First-principles data

Mn/Pt(111) (single adatom, B step, triangular microfacet) by transition-state theory on RPBE with PBEsol's prefactor (remark: the same calculation in r2SCAN+rVV10 missed its lab check on barriers) → rate per path of descending the step by a hop (25 °C) 130000 s⁻¹, rate per path of descending the step by a hop (100 °C) 3.9e+06 s⁻¹, rate per path of descending the step by a hop (250 °C) 1.8e+08 s⁻¹, rate per path of descending the step by a hop (400 °C) 1.5e+09 s⁻¹